Simulation summary

attack of H2O2 on the oxidized germanium nitride surface model Ge(OH)3-NH2 in water that cleaves Ge–N and leaves O–O intact (3 extra explicit H2O, [etchant] = 1 M, associative alternative to the lowest pathway found) was studied in PBE0-D3(BJ)/SMD//B3LYP-D4 (remark: this method missed its lab check), where its Gibbs energy of activation at 25 °C taken as the largest increase from the reactants or any preceding minimum equals 41.1 kJ/mol. gaseous AlH3(C2H4) (name: (ethylene)trihydridoaluminium) was studied in ωB97M-V//ωB97X-D3(BJ) (remark: not checked against measurements), where its IE_v equals 10.46 eV, its adiabatic ionisation energy to the rearranged cation equals 7.65 eV, its EA (adiabatic) equals 0.71 eV and its VDE (anion) equals 2.07 eV. An O atom (bonded to 1 In and 2 Ga; 2.91 Å from the defect) at an O vacancy holding two H (charge 0; as one H on metal and a hydroxyl; the missing O was bonded to 3 In; nearest metals In at 2.0 Å, In at 2.1 Å, In at 2.3 Å, Zn at 3.0 Å and Zn at 3.2 Å) in amorphous InGaZnO4 (a-InGaZnO4) was studied in LAK on r2SCAN geometries (remark: such values missed their lab check; a learned potential made the glass; it may ionize in a larger cell; includes a lasting rearrangement of the glass), where its oxygen-17 quadrupolar coupling C_Q equals 5.37 MHz. F hopping between interstitial positions in bcc Mo (path: the lowest for long-range travel) was studied in DFT-r2SCAN (remark: the same calculation in PBEsol missed its lab check), where its migration volume ΔVm = ∂Em/∂P equals 0.1 Å³, its lowest slope of migration energy vs. tensile biaxial strain in the (110) plane among hop orientations equals -130 meV/%, its maximum ∂Em/∂ε_biax over orientations, (110) plane, tensile strain positive equals 29 meV/%, its smallest signed change in migration barrier per unit tensile strain over all orientations, uniaxial stress along [100] equals -81 meV/% and its maximum strain derivative of the migration barrier over orientations, uniaxial stress along [100] (tensile strain positive) equals 39 meV/%.